Computed values

HfTaS2Se2 (P-3m1), Te substituting for Se, 1 in 8; rev-vdW-DF2; DOS within ~0.4 eV of E_F 0.350 states/eV per atom
tetragonal Ti3Nb2Ru5 (P4/mmm), (101) surface plane, 9.0 Å slab; r2SCAN; work function φ 3.92 eV
tetragonal La4SnSb2 (I-42d), Ga dopant on a Sn site, substitution level 1/4; r2SCAN; energy of substitution 0.82 eV
tetragonal VCo8 (I4/mmm); MEAM (force field); stiffness matrix element C44 93.20 GPa; ν_H 0.334; isotropic aggregate V_P 5.788 km/s; transverse acoustic velocity v_T in polycrystalline form 2.893 km/s; Debye characteristic temperature from elastic data 433.3 K
monoclinic ordered CuGaS0.5Te1.5 (C2), Ag dopant on a Cu site, substitution level 1/8; HSE06 (remark: doubtful: it includes the strain energy of another functional's geometry); energy of substitution 0.26 eV
monoclinic ordered In0.5Ga0.5S0.25Se0.75 (Pm), neutral Ga monovacancy (next to 1 Ga, 2 S and 1 Se), 32-atom supercell, elemental reference states; HSE06+D3(BJ) (remark: doubtful: it includes the strain energy of another functional's geometry); E_form 3.26 eV
LaAg2Al3 (P6/mmm), Y substituting for La, 1 in 9; r2SCAN; DOS within ~0.4 eV of E_F 0.268 states/eV per atom
paramontroseite vanadium dioxide (Pnma), Nb dopant on a vanadium site, substitution level 1/8; PBEsol; energy of substitution -0.71 eV
monoclinic SrTcO3 (C2/m), (100) surface plane, 12.2 Å slab; PBEsol; calculated minimum vertical band gap 0.380 eV
Ga2AlAsSb2 (P2), Sn substituting for Sb (site 3 of 3), 1 in 8; PBEsol (remark: doubtful); cell spin magnetic moment 0.196 μ_B; largest on-site spin moment 0.031 μ_B
cubic CrGa4 (Im-3m), neutral Ga monovacancy, supercell of 25 atoms, under gallium-rich conditions; PBEsol; E_form 3.29 eV
monoclinic ordered TaMoS1.5Se2.5 (Cm); r²SCAN+D3(BJ); volume 20.4 Å³/atom
Ru4Ni (Immm), (001) surface, 6.5 Å film; LDA; work function φ 4.65 eV
ScCoP (Pnma), (010) surface, 7.4 Å film; r2SCAN; mean distance to the closest neighbouring atom 2.321 Å; separation of the film's two opposite outermost atomic planes 5.850 Å; shortest nearest-neighbor distance 2.131 Å
tetragonal BaCu2P2 (P4/nmm); vdW-DF-cx (remark: doubtful: it includes the strain energy of another functional's geometry); ΔE_f -0.59 eV/atom
tetragonal Sr2Ag3In4Sn (P-4m2); PBEsol; DOS within ~0.4 eV of E_F 0.408 states/eV per atom
tetragonal Mn2ZnGa (P4/mmm), In dopant on a Ga site, substitution level 1/8; BEEF-vdW; DOS within ~0.4 eV of E_F 0.630 states/eV per atom; spin polarization near the Fermi level -42.00 %; cell spin magnetic moment 45.83 μ_B; largest on-site spin moment 2.940 μ_B
tetragonal CaPt2Ga2 (P4/nmm), neutral antisite Pt on the Ca sublattice, 30-atom supercell, elemental reference states; r2SCAN; E_form 3.03 eV
YNiAl3 (Pnma), (010) surface, 8.0 Å film; r2SCAN; DOS within ~0.2 eV of E_F 0.516 states/eV per atom
monoclinic GeBi4S7 (Cm), neutral native S interstitial, cell size N_atoms = 36; r²SCAN+rVV10; largest displacement magnitude among host-lattice atoms 0.694 Å
In8PAs3Sb4 (Pm); HSE06; calculated energy gap between occupied and unoccupied states 0.056 eV
cubic TaMn (Pm-3m), (110) surface plane, 6.4 Å slab; LDA (remark: doubtful: it includes the strain energy of another functional's geometry); surface energy σ 3.47 J/m2
monoclinic Ca2Co3O8 (C2/m), Cl dopant on an O site (site 1 of 3), substitution level 1/16; BEEF-vdW; DOS within ~0.4 eV of E_F 0.436 states/eV per atom; spin polarization near the Fermi level -65.63 %; cell spin magnetic moment 5 μ_B; largest on-site spin moment 0.670 μ_B
Sc2BiSbTe6 (Pm); r²SCAN+D3(BJ); lattice parameter a 7.313 Å; b-axis length 4.223 Å; unit-cell parameter c 10.52 Å; density 6.232 g/cm3; mean distance to the closest neighbouring atom 2.929 Å; conventional unit-cell parameter β 103.4 deg